DFT results

| crystal | space group | case | theory | remark | result |
|---|---|---|---|---|---|
| zinc-blende AlAs | F-43m | W_Al, q = +1, S = 2/2, without phonon–carrier scattering, n_def = 1×10²⁰ cm⁻³ | r2SCAN + T-matrix and Boltzmann transport | this method missed its lab check on dopants that give free carriers; leaves out scattering by the defect's spin or reorientation | mean phonon-defect scattering rate from the mass change alone (0.5 THz) 0.076 ns⁻¹; mean phonon-defect scattering rate from the mass change alone (1 THz) 1.9 ns⁻¹; mean phonon-defect scattering rate from the mass change alone (1.5 THz) 28 ns⁻¹; mean phonon-defect scattering rate from the mass change alone (2 THz) 200 ns⁻¹; mean phonon-defect scattering rate from the mass change alone (3 THz) 47 ns⁻¹; mean phonon-defect scattering rate from the mass change alone (4 THz) 42 ns⁻¹ |
| tetragonal SrRh2P2 | I4/mmm | r2SCAN lattice parameters and atomic positions | HSE06 + Boltzmann transport with a constant mean free path | the same calculation in r2SCAN missed its lab check; the mean Hall coefficient's sign depends on the scattering that is assumed | ordinary weak-field Hall coefficient at 295 K (negative if electron-like) (field along a) 0.251 ×10⁻¹⁰ m³/C; ordinary weak-field Hall coefficient at 295 K (negative if electron-like) (field along c) -1.69 ×10⁻¹⁰ m³/C; ordinary weak-field Hall coefficient at 295 K (negative if electron-like) (averaged over directions) -0.395 ×10⁻¹⁰ m³/C |
| α-cristobalite SiO2(101) with 4.9 single silanols per nm² | - | O atom (bonded to C and Al) of intact adsorbed Al(OiPr)3, coverage 0.61 per nm² | HSE06 ΔSCF on r2SCAN+rVV10 geometries | its lab check passed, but had no case like this | core-level O 1s binding energy (from the vacuum level of the adsorbate-free surface, calibrated to one measured line) 536.24 eV; core-level O 1s binding-energy shift (relative to the substrate's own line) -1.71 eV |
| aminated monoclinic HfO2(001), with 3.8 bridging NH2 and 3.8 bridging OH per nm² | - | reaction N-H* + Hf(NMe2)4 → N-Hf(NMe2)3* + HNMe2 (first ligand exchange), lateral cell area of 1.06 nm² | r2SCAN+rVV10 | not checked against measurements | adsorption energy before reaction (negative if bound) -1.54 eV; reaction energy (from the separated reactants to the separated products) -1.12 eV; reaction energy (from the separated reactants to the separated products, at the best site found) -1.32 eV; reaction energy (from the separated reactants to the adsorbed products, before desorption) -1.63 eV; desorption energy of the gaseous product 0.51 eV |